Q: What does r2SCAN+rVV10 give for Ba2LaS6U (space group #14)?
A: The average QTAIM charge of Ba is 1.53 e, the average QTAIM charge of La is 1.91 e, the average QTAIM charge of U is 2.20 e and the average QTAIM charge of S is -1.19 e.

Task: estimate the r2SCAN with spin–orbit coupling result for Ca6MnO8 (space group #225).
Answer: magneto-crystalline anisotropy energy density K_MCA -0.0052 MJ/m³ and MCA energy -0.0068 meV per magnetic atom

Task: estimate the r2SCAN shifted to the HSE06 gap result for CeCu2GdO2Te2 (space group #99).
Answer: static index of refraction (electronic only) 2.64, ion-clamped dielectric constant 6.96, refractive index at 589 nm 2.81, optical anisotropy Δn in the long-wavelength limit 0.039, 589 nm birefringence 0.054 and E_onset (direct absorption, α = 1/μm) 2.60 eV

Task: estimate the r2SCAN+rVV10 result for CsScCl4 (space group Pbcn).
Answer: heat of formation -2.48 eV/atom